Computed values

[LDA] V₅S₄ [I4/m], Br_S, 1 in 12: DOS near E_F (about ±0.4 eV) = 0.695 states/eV per atom
[rev-vdW-DF2] Mg2GeSiN4 [Pmn21], (110) surface, 8.4 Å film: E_vac − E_CBM = 3.0 eV
[GGA-PBEsol] TiSn₂ [Fddd], (010) face, 4.8 Å film: DOS near E_F (about ±0.2 eV) = 0.794 states/eV per atom
[HSE06] MgRuAs [P6̄2m] (remark: doubtful: it includes the strain energy of another functional's geometry): formation energy per atom = -0.5 eV/atom
[HISS+SOC] Ga₂SnTe [I4̄2d], (110) face, 13.1 Å film: E_vac − E_CBM = 3.9 eV
[GGA-PBEsol] SrRh₂As₂ [I4/mmm], (101) face, 11.4 Å film: electron work function = 4.3 eV
[GGA-PBEsol] MgAg6Al [P4/mmm]: DOS near E_F (about ±0.4 eV) = 0.283 states/eV per atom
[r²SCANh] GeS₂ [I4̄2d]: theoretical largest gap near E_F = 3.728 eV, theoretical ε(lowest unoccupied) − ε(highest occupied) = 3.728 eV; vs experiment: GeS2 (amorphous): optical gap 3.2 eV (298 K, approximate)
[GGA-PBEsol] Ti₂IrGe₂ [C2/m], (100) face, 8.7 Å film: DOS near E_F (about ±0.2 eV) = 0.812 states/eV per atom
[PET-OMat-S (machine-learned potential)] ScRu2CoGa4 [R-3m], (11-20) surface, 10.6 Å film: surface formation energy = 1.3 J/m^2
[GGA-PBEsol] PtCu₂, (001) slab, about 11 Å thick, with Fe for the outermost Cu: DOS near E_F (about ±0.2 eV) = 0.683 states/eV per atom, spin polarization ratio near the Fermi energy = -46.00 %, maximum local spin moment = 3.285 μB
[r²SCAN] Mo₂GaC [R3m]: unit-cell parameter a = 3.024 Å, cell length c = 19.91 Å, ρ_calc = 8.644 g/cm³, mean NN distance = 2.269 Å, shortest interatomic distance = 2.113 Å; vs experiment: Mo2GaC (P63/mmc): density 8.79 g/cm³ (theoretical density from lattice parameters)
[HSE06] low-pressure Mg₃BN₃: theoretical largest gap near E_F = 2.598 eV, theoretical ε(lowest unoccupied) − ε(highest occupied) = 2.598 eV
[LDA (VWN)] MnSi₂ [I4/mmm], (001) face, 11.0 Å film: magnetization M = 0.1 μB/atom
[r²SCAN] LaPdSi [P6₃/mmc], As_Si, 1 in 8: unit-cell parameter a = 4.263 Å, cell length c = 8.604 Å, average distance from the impurity site to the 3 nearest atoms = 2.526 Å, change in average atomic volume = 0.044 %
[PBEsol+DMFT] NbFeIrAl [F-43m], neutral Ir-on-Nb antisite, 32-atom cell: maximum long-time d-shell magnetic moment in the paramagnetic phase = 1.605 μB, maximum short-time (τ = 0) d-shell moment = 2.138 μB